SnSi3Ge4 (space group P3m1), +4.5% shear strain between [0001] and [1-100] | DFT (LDA) | N(E) within ~0.2 eV of E_F 0.109 states/eV per atom | energy difference ΔE with respect to the unstrained lattice 5.452 meV/atom | σ_shear 1.730 GPa
Ca2NbSnO6 (space group P4/mmm, #123) | DFT-PBEsol | N(E) within ~0.2 eV of E_F 0.335 states/eV per atom
ReCl6 (space group R-3, #148), -3% uniaxial deformation along [0001], cell otherwise fixed | DFT (LDA) | N(E) within ~0.2 eV of E_F 0.711 states/eV per atom | largest atomic spin magnetic moment 0.001 Bohr magnetons
LaMnPS (space group P4/nmm), at 4 GPa | PW91 | N(E) within ~0.2 eV of E_F 0.451 states/eV per atom | spin polarization near the Fermi level -2.04 % | largest atomic spin magnetic moment 1.712 Bohr magnetons